First-principles data

We ran r2SCAN meta-GGA on monoclinic LaGaAl [C2/m, monoclinic] and found that its cell volume per atom is 23 Å³ per atom.

When monoclinic C₃H₉HgI₃S [P2₁/c, monoclinic] is calculated with r²SCAN+rVV10, the cell volume per atom is 17 Å³ per atom.

We ran r2SCAN meta-GGA on tetragonal Fe₂NiAl₄ [I4/mmm, tetragonal] and found that its cell volume per atom is 14 Å³ per atom.

We ran r²SCAN+U+rVV10 on triclinic TlCoFe₂Br₈ [P1, triclinic] and found that its cell volume per atom is 30 Å³ per atom.

When monoclinic NaFe(AsO₄)F [C2/c, monoclinic] is calculated with r²SCAN+U, the cell volume per atom is 12 Å³ per atom.

When tetragonal HfTi₂ZnN [P4/mmm, tetragonal] is calculated with r2SCAN meta-GGA, the cell volume per atom is 15 Å³ per atom.

We ran r2SCAN meta-GGA on orthorhombic Ba₆Ni₂In [Immm, orthorhombic] and found that its cell volume per atom is 41 Å³ per atom.

When tetragonal Pd₅Cu₄Al [P4/mmm, tetragonal] is calculated with r2SCAN meta-GGA, the cell volume per atom is 13 Å³ per atom.

When orthorhombic Y₃Ni₂Si₃ [Cmcm, orthorhombic] is calculated with r2SCAN meta-GGA, the cell volume per atom is 18 Å³ per atom.

We ran r2SCAN meta-GGA on Ba2Pd2Cu [C2/c] and found that its cell volume per atom is 25 Å³ per atom.

We ran r2SCAN meta-GGA on Fr3RhF6 [Fm-3m] and found that its cell volume per atom is 23 Å³ per atom.

When rhombohedral YSc₂Ir₉ [R3̄m, rhombohedral] is calculated with r2SCAN meta-GGA, the cell volume per atom is 17 Å³ per atom.

We ran r2SCAN meta-GGA on orthorhombic PdCu₅Au₆ [Immm, orthorhombic] and found that its cell volume per atom is 15 Å³ per atom.

We ran r2SCAN meta-GGA on monoclinic Sc₈RuIr₂ [C2/m, monoclinic] and found that its cell volume per atom is 20 Å³ per atom.

When orthorhombic Hf₂Se₃S [Pmn2₁, orthorhombic] is calculated with r²SCAN+rVV10, the cell volume per atom is 25 Å³ per atom.

When orthorhombic Ca₂Pd₂In [Cmmm, orthorhombic] is calculated with r2SCAN meta-GGA, the cell volume per atom is 24 Å³ per atom.